Computed values

| Crystal | Space group | System | Theory | Remark | Result |
|---|---|---|---|---|---|
| amorphous In-Ga-Zn oxide (In:Ga:Zn = 4:1:1) | - | In atom (neighbours O at 2.10, 2.12, 2.13, 2.15, 2.33 and 2.51 Å; nearest metal Ga at 3.09 Å; 3.2 Å from the defect) at interstitial H (charge +1; as a hydroxyl; nearest metals Ga at 2.4 Å, In at 2.6 Å, In at 2.6 Å, In at 2.9 Å and Ga at 3.2 Å) | LAK ΔSCF on r2SCAN geometries | not checked against measurements; a learned potential made the glass; without the cell's charged background, about 0.2 eV higher per unit of positive charge | core-level In 3d binding-energy shift (relative to its element's mean in the defect-free film) 0.22 eV |
| oxygen vacancy with incorporated hydrogen near the interface between amorphous HfO$_2$ and the amorphous InGaZnO$_4$ beneath it | - | 1.1 angstroms inside the HfO$_2$ (amorphous) from interface 1 | HSE06 | one site in one model; a nearby site is lower; a lower state of another sort isn't counted; a lower structure may be missing; the passivant doesn't stay bonded at the defect; its depth differs with its charge; not checked against measurements | binding energy (positive if bound) relative to a free H atom (charge +2 before and after) 2.50 eV |
| WC (tungsten carbide) | P$\bar{6}$m2 | bound H–vacancy pair, with the vacancy on the C site,, H coordinated by 6 W and 8 C, vacancy formation energy included, H referenced to H$_2$ gas and removed C to elemental C | RPBE on rescaled r2SCAN geometries | not checked against measurements | solution energy (without zero-point energy) 2.90 eV; solution energy (with zero-point energy from r2SCAN) 2.87 eV |
| low quartz (silica) | - | V$_{\mathrm{O}}$ defect, overall spin moment 1 μB when the defect charge is +1, 0 μB when it is 0, metastable arrangement when it is +1 | DD-r2SCAN + one-dimensional multiphonon theory with HSE06 coupling | one charge is never the lowest (negative U); from an extrapolated curve; such values missed their lab check badly, and real capture can be far faster | direct multiphonon capture cross-section at 300 K (hole capture at charge 0) 3.4e-18 cm² |